Simulation summary

Crystal, Space group, Case, Method, Remark, Result
lanarkite (Pb₂SO₅), -, +1% biaxial strain in the (001) plane, PW91, -, "energy relative to the unstrained cell 0.539 meV/atom; mean in-plane stress, positive in tension 0.731 GPa"
Pt₃Pb₂TeS, "R3m, #160", -1% uniaxial strain along [0001], PBE, -, "energy relative to the unstrained cell 0.279 meV/atom; uniaxial stress, positive in tension -0.500 GPa"
BaSrZr2O6, Fm-3m, "-2.4% biaxial strain in the (001) plane, other dimensions held", rigid-ion Morse (force field), -, "energy relative to the unstrained cell 27.02 meV/atom; mean in-plane stress, positive in tension -13.34 GPa"
NbReB, "Fmmm, #69", "+3% uniaxial strain along [001], other dimensions held", SevenNet-l3i5 (machine-learned potential), -, "energy relative to the unstrained cell 15.61 meV/atom; uniaxial stress, positive in tension 12.57 GPa"
Cu₃PS₂Se₂, "C2, #5", +4.5% shear strain between [100] and [010], r2SCAN, -, energy relative to the unstrained cell 5.526 meV/atom; shear stress 2.091 GPa
WNb2VO8, Pm, -3% uniaxial strain along [100], PET-OMat-S (machine-learned potential), doubtful: it relaxed to a cell whose proportions differ from the given one's by over 8%, "energy relative to the unstrained cell 3.832 meV/atom; uniaxial stress, positive in tension -3.315 GPa"
WMoTe4, -, "sheet, +1.6% biaxial strain in its plane", SevenNet-l3i5 (machine-learned potential), -, "energy relative to the unstrained cell 5.670 meV/atom; mean in-plane stress, positive in tension 1.495 N/m"
hcp cadmium, -, -1.5% biaxial strain in the (0001) plane, PET-OMAD-S (machine-learned potential), -, "energy relative to the unstrained cell 2.974 meV/atom; mean in-plane stress, positive in tension -1.568 GPa"
BaB6, Pm-3m, -1.2% biaxial strain in the (110) plane, PET-OMAD-S+D3(BJ) (machine-learned potential), -, "energy relative to the unstrained cell 3.607 meV/atom; mean in-plane stress, positive in tension -4.560 GPa"
Cd4S3Se, Pmm2, +1.6% biaxial strain in the (001) plane, r2SCAN, -, "energy relative to the unstrained cell 1.814 meV/atom; mean in-plane stress, positive in tension 0.684 GPa"
InGaN₂, "P3m1, #156", +1% biaxial strain in the (0001) plane, GFN1-xTB (tight binding), -, "energy relative to the unstrained cell 1.528 meV/atom; mean in-plane stress, positive in tension 1.579 GPa"
pyrochlore scandium pyrogermanate, -, "+1.6% biaxial strain in the (111) plane, other dimensions held", PBEsol, -, "energy relative to the unstrained cell 7.810 meV/atom; mean in-plane stress, positive in tension 7.790 GPa"
AuPb₂Sn₂, "Ccc2, #37", "+2% biaxial strain in the (001) plane, other dimensions held", MACE-MPA-0 (machine-learned potential), -, "energy relative to the unstrained cell 5.901 meV/atom; mean in-plane stress, positive in tension 1.581 GPa"
BaPbHf2O6, Pmm2, +2.4% uniaxial strain along [001], PBEsol, -, "energy relative to the unstrained cell 5.120 meV/atom; uniaxial stress, positive in tension 4.579 GPa"
arsenic selenide (As₂Se₃), -, "2D sheet, +2.4% biaxial strain in its plane", LDA, -, "energy relative to the unstrained cell 7.096 meV/atom; mean in-plane stress, positive in tension 0.927 N/m"
Al₂PAs, "Cm, #8", +0.8% biaxial strain in the (001) plane, PET-OMat-S (machine-learned potential), -, "energy relative to the unstrained cell 1.509 meV/atom; mean in-plane stress, positive in tension 1.323 GPa"
Al3As2Sb, P3m1, -1.5% uniaxial strain along [0001], PET-MAD-S 1.6 (machine-learned potential), -, "energy relative to the unstrained cell 2.047 meV/atom; uniaxial stress, positive in tension -1.726 GPa"
Cs₂ZnS₂, "Ibam, #72", +3% biaxial strain in the (001) plane, LDA, -, "energy relative to the unstrained cell 7.586 meV/atom; mean in-plane stress, positive in tension 1.354 GPa"
MnFeCo₂Ni₄, "Pmm2, #25", +1% biaxial strain in the (010) plane, MEAM (force field), -, "energy relative to the unstrained cell 1.468 meV/atom; mean in-plane stress, positive in tension 2.044 GPa"
KNaNb2O6, R3m, +3.6% shear strain between [0001] and [1-100], PBEsol, -, energy relative to the unstrained cell 1.679 meV/atom; shear stress 1.402 GPa
Mg₃ZnS₂Se₂, "I4/mmm, #139", +0.75% uniaxial strain along [100], MACE-MPA-0 (machine-learned potential), -, "energy relative to the unstrained cell 0.347 meV/atom; uniaxial stress, positive in tension 0.770 GPa"
AuCuAl₄, "I422, #97", -1% uniaxial strain along [001], EAM (force field), -, "energy relative to the unstrained cell 0.248 meV/atom; uniaxial stress, positive in tension -0.458 GPa"
Hf₃Ru₃BiAs₂, "P3, #143", +4.5% biaxial strain in the (0001) plane, MACE-MPA-0 (machine-learned potential), -, "energy relative to the unstrained cell 35.55 meV/atom; mean in-plane stress, positive in tension 6.460 GPa"
Ba₃HfTi₂O₉, "Pmm2, #25", "+1.6% uniaxial strain along [010], other dimensions held", PBE, -, "energy relative to the unstrained cell 2.694 meV/atom; uniaxial stress, positive in tension 4.150 GPa"